crystal, space group, case, method, volume [Å³ per atom]
Al₂CuPt₃, P3m1, +1.2% isotropic strain within the (0001) plane, PET-MAD-S 1.6 (machine-learned potential), 14.9
BiPbO₂F, P2₁/m, uniaxial [001] strain of +0.75%, DFT (r2SCAN), 18.2
ordered Sc₀.₅Al₀.₅N, Pmmn, -, rSCAN, 9.9
AgScSe2, R-3m, -, r2SCAN+SOC, 26.4
CuPt₂As, Fm3̄m, -, r2SCAN-L, 15.1
PdNO2F6, Cmmm, at 1.5 GPa, HSE06+D3(BJ), 12.4
Be2Zn3CdSe2Te4, C2, -2% uniaxial strain along [100], hybrid DFT (HSE06), 25.5
Ga₅N₃As₂, R3m, -1% isotropic strain within the (101̄0) plane, PBEsol0, 14.9
PtK₂As₂, Cmcm, -, optPBE-vdW, 28.7
Al₃As₂Sb, I4̄m2, external pressure of 2 GPa, hybrid DFT (HSE06), 24.2
InScSe₃, P2₁/m, -, r2SCAN+D3(BJ)+SOC, 27.1
AlNi₅, Cmmm, -, EAM (force field), 11.0